Simulation summary

With r2SCAN+SOC, we obtain for a neutral vacant Ca site (VCa) in Ca2AuCu3Ge4 (calcium gold copper germanide) (space group P-4m2) (30 atoms per supercell) a density of electronic states g(E) within roughly 0.4 eV on either side of the Fermi level of 0.405 states/eV per atom.
Calculations on Cu8Li5Zn (space group C2/m) with WC (remark: doubtful: it includes the strain energy of another functional's geometry) yield a formation energy per atom of 0.0 eV/atom.
With r²SCAN, we obtain for La2AuGe (lanthanum gold germanide) (space group P2_1/m) a cell length a of 6.155 Å, a b lattice parameter of 4.505 Å and a unit cell dimension c of 8.601 Å.
When bulk UFe2Si2 (ThCr2Si2 type, I4/mmm) is measured, the band gap is 0 eV (a metal, no gap). Calculations on the (100) facet of UFe2Si2 (uranium iron silicide) (space group I4/mmm) (3.9 Å thick) with vdW-DF-cx+SOC yield a calculated bandgap of 0.0 eV.
Calculations on neutral interstitial B (B_i) in intermetallic Ni7Al (space group Fm-3m) (32 atoms per supercell) with r²SCAN yield a density of electronic states g(E) within roughly 0.4 eV on either side of the Fermi level of 0.877 states/eV per atom, a spin polarisation in the vicinity of the Fermi level of -58.16 % and a highest spin magnetic moment among all atomic sites of 0.856 Bohr magnetons.
With r²SCAN, we obtain for a neutral Zr-on-Pd antisite defect (ZrPd) (site 2 of 5) in intermetallic Sc3ZrPd12 (space group P4/mmm) (32 atoms per supercell) a density of electronic states g(E) within roughly 0.4 eV on either side of the Fermi level of 0.455 states/eV per atom.
Calculations on Ni12Zn3Ge (space group Im-3m) with GGA-PBEsol yield a theoretical density of 9.229 g/cm^3, a mean distance to the closest neighbouring atom of 2.485 Å, a cell length a of 7.048 Å, an avg. distance from Ge to its 12 NNs of 2.484 Å and an avg. distance from Zn to its 12 NNs of 2.495 Å.
With rMS-RPBEl, we obtain for Ta2WTiC4 (tantalum tungsten titanium carbide) (space group I-4m2) a density of electronic states g(E) within roughly 0.2 eV on either side of the Fermi level of 0.342 states/eV per atom.